DFT results

Q: What does DFT-PBEsol give for a (110) film of GeNiSi (about 8 Å thick)?
A: The D(E) averaged from about 0.2 eV below to about 0.2 eV above E_F is 0.284 states/eV per atom.

Q: What does DFT-r2SCAN give for the neutral Ti self-interstitial in O4 Si1 Ti1 in F-43m (24-atom cell, from the pure elements) (remark: doubtful: it includes the strain energy of another functional's geometry)?
A: The ΔE_f is 2.24 eV.

Task: estimate the EAM (force field) result for Ag1 Cu3 Pt2 in Amm2 (remark: without LO-TO splitting).
Answer: highest Γ-point phonon frequency 232 cm-1

Q: What does rev-vdW-DF2 give for TiFeCl6 in R3?
A: The max. atomic spin moment m_s is 3.530 Bohr magnetons.